Simulation summary

Rb2Cu9CdV6O26 [Pm, #6]; harmonic phonons (r2SCAN+U, with PBEsol+U's Born charges); lowest optical phonon frequency at Γ from r2SCAN+U (negative if imaginary) 32 1/cm; highest zone-centre mode frequency from r²SCAN+U, neglecting LO–TO splitting 945 1/cm; r2SCAN+U frequency of the lowest cell-doubling zone-boundary phonon (imaginary modes listed as negative) 8 1/cm; frequency of the most unstable phonon mode from r²SCAN+U (negative, or 0 if all modes are stable) 0 1/cm; phonon ω_max (r2SCAN+U) 985 1/cm; centroid of the r2SCAN+U phonon DOS 355 1/cm
Ra5Nb4O15 [P-3m1, #164]; DFT (r2SCAN); κ_lat along the a axis at room temperature from the phonon Boltzmann equation in r2SCAN 1.64 W/m·K; b-axis κl at room temperature obtained by solving the BTE with the r²SCAN functional 1.64 W/m·K; κL,c(300 K) from DFT (r2SCAN) + phonon BTE 1.19 W/m·K; phonon mean free path at 50% cumulative lattice thermal conductivity at room temperature (BTE, r2SCAN) 9.2 nm; r2SCAN-BTE orientationally averaged lattice thermal conductivity at room temperature in the isotopically pure limit 1.49 W/m·K; four-phonon scattering fraction for heat-carrying modes at room temperature from the Boltzmann transport equation with r2SCAN 17.4 %
TiVO4 [I41md]; r2SCAN+U; shear modulus G 118 GPa; Young's modulus E 307 GPa
Zn3Al2Te6 [R3, #146]; DFT (r2SCAN); volume per atom 30.4 Å³/atom
K2PbO3 [Cmc2_1, #36]; r2SCAN+rVV10; crystallographic density Dx 5.08 g cm⁻³; ΔE vs. competing phases 46 meV/atom; atomization energy per atom 3.67 eV/atom
GaAlAsP [R3m, #160]; hybrid DFT (HSE06); computed bandgap 1.94 eV
SrFeTeO6 [C2, #5]; hybrid DFT (HSE06) (remark: with a line 91% as strong at 258 cm⁻¹); HSE06 frequency of the strongest IR mode 524 1/cm
Mg2VCl6 [C2/m, #12]; r2SCAN+U+rVV10; r2SCAN+U BTE 4ph share of heat-carrying phonon scattering at room temperature 9.0 %; thermal-conductivity-weighted median phonon mean free path Λ50 at room temperature (Boltzmann transport, r2SCAN with Hubbard U) 19.5 nm
Cd2SnGeP4 [I-4, #82]; r2SCANh; formation energy -0.18 eV/atom
Hf2Pd2In [P4/mbm, #127]; DFT (r2SCAN); formation energy -0.69 eV/atom
P4S3 [Pnma, #62]; r2SCAN+rVV10, harmonic; frequency of the softest mode that doubles the primitive cell in r2SCAN with van der Waals corrections (negative if imaginary) 20.3 1/cm; highest Γ-point phonon frequency without LO-TO splitting (r2SCAN) 488 1/cm; min. optical phonon freq. at Γ (DFT-r2SCAN, neg. if imag.) 23 1/cm; mean vibrational frequency from the r²SCAN functional 273 1/cm; DFT-r2SCAN zero point energy 50.8 meV/atom; upper-to-lower edge frequency ratio of the lowest phonon band gap from dispersion-corrected r2SCAN (1 if no gap) 2.09
Sr3Lu4O9 [R32]; hybrid DFT (HSE06); computed bandgap 4.71 eV
CsYP4O12 [C2/c, #15]; r2SCAN+rVV10; computed bandgap 6.33 eV
W2MnB2 [P4/mbm]; DFT (r2SCAN); bulk modulus B 313 GPa
Fe4Pd5 [I4/mmm]; DFT (r2SCAN); formation energy -0.09 eV/atom
Rb5Sb2As2 [C2/m, #12]; DFT (r2SCAN); formation energy -0.56 eV/atom
SrZn2O3 [Immm, #71]; Boltzmann equation in r2SCAN; r2SCAN BTE coherent share of κ_lat at room temperature 9.79 %; ratio of largest to smallest principal lattice thermal conductivity at room temperature from the phonon Boltzmann equation at the r²SCAN level 1.21; lattice thermal conductivity along the least conductive direction at room temperature (r2SCAN) 4.09 W/m·K; average frequency-normalised phonon linewidth at room temperature (Boltzmann transport, r2SCAN) 5.04 %; average lattice thermal conductivity at room temperature from the Boltzmann transport equation with r2SCAN 4.52 W/m·K
Lu3Fe7Co2 [R-3m, #166], (0001) surface plane; DFT (r2SCAN); surface energy γ 2.00 J m⁻²
D03 Ti3Nb; G₀W₀@r2SCAN; excited-electron lifetime at 2 eV from one-shot GW 3.95 fs; G0W0 electron inelastic mean free path at 2 eV 1.4 nm; G0W0 electron inelastic mean free path at 5 eV 0.5 nm; G0W0 quasiparticle lifetime of holes 2 eV below the Fermi level 2.1 fs; G0W0 hole inelastic mean free path at 2 eV 0.6 nm
ZrMoGe [Pnma, #62]; linear response in LDA; Stoner factor (maximum value) 0.43
HoBiO3 [R3c, #161], (11-23) surface plane; DFT (r2SCAN) (remark: perhaps lowered by a distortion); surface energy γ 0.97 J m⁻²
Cd3(PO4)2 [P2_1/c, #14]; BSE on r2SCAN; oxygen K-edge XANES linear dichroic signal 2.27 Mb; energy of the first O K-edge peak below the conduction band minimum (BSE) -0.3 eV
Ba5Cr5O14 [P-3m1]; hybrid DFT (HSE06); computed minimum vertical gap between the valence and conduction bands 0.57 eV
alpha-Rh2O3; DFT-PBEsol; shear modulus G 105 GPa; Young's modulus E 278 GPa